DFT results

[HSE06 on r2SCAN geometries] InGaZnO4 with an amorphous structure, O atom (bonded to 2 In and 2 Ga; to 1 In and 2 Ga without the defect; 3.16 Å from the defect) at interstitial H (charge -1; as a hydroxyl; nearest metals In at 2.4 Å, Zn at 2.5 Å, Ga at 2.6 Å, Zn at 2.9 Å and In at 3.0 Å) (remark: such values missed their lab check; a learned potential made the glass; the structure isn't a minimum in HSE06; it may ionize in a larger cell; metals trap two of the electrons, and in HSE06 such forms are almost never as stable as charge +1): ¹⁷O quadrupolar coupling constant C_Q = -2.54 MHz